Calculated properties

Task: estimate the PET-OMAD-S (machine-learned potential) result for CdInSbSe (No. 160) (remark: without LO-TO splitting).
Answer: highest phonon wavenumber at q = 0 (without LO–TO splitting) 187 cm^-1